DFT results

| Compound | Space group | Theory | Remark | Enthalpy of formation [eV atom⁻¹] |
|---|---|---|---|---|
| Mo1 Ta1 Te4 | P-3m1, trigonal | rev-vdW-DF2 | - | -0.3 |
| Au2 Ni3 Sn2 | Cm, monoclinic | PBE | - | -0.1 |
| WMo3S8 | Pm | LDA | doubtful: it includes the strain energy of another functional's geometry | -0.9 |
| Ga3NPAs | P3m1 | PBEsol | - | -0.2 |
| Nb1 S2 Se2 V1 | P3m1, trigonal | r2SCAN+D3(BJ)-ATM | doubtful: it includes the strain energy of another functional's geometry | -1.0 |
| Au2AgIn | P-6m2 | r2SCAN | doubtful: it includes the strain energy of another functional's geometry | -0.1 |
| Be2 Co1 Mn1 | Fm-3m, cubic | PBEsol | - | -0.2 |
| TaNbC2 | C2/m | MACE-MPA-0 (machine-learned potential) | - | -0.6 |